Calculated properties

- Nb$_{6}$WC$_{2}$N$_{5}$ in P1: BEEF-vdW density of states within about 0.4 eV of the Fermi level 0.314 states/eV per atom
- Nb3Au in Pm-3n, Li substituting for Nb, 1 in 24: PBEsol density of states within about 0.4 eV of the Fermi level 1.046 states/eV per atom
- Ba$_{2}$AuZn$_{3}$ in Fmmm, $\mathrm{Cd_{Au}}$, 1/4 substitution: HSEsol (remark: doubtful: it relaxed to a cell whose proportions differ from the given one's by over 8%) density of states within about 0.4 eV of the Fermi level 0.606 states/eV per atom
- SrMg$_{6}$Al$_{2}$ in P4/mmm, $\mathrm{Ca_{Sr}}$, 1/4 substitution: PBEsol density of states within about 0.4 eV of the Fermi level 0.432 states/eV per atom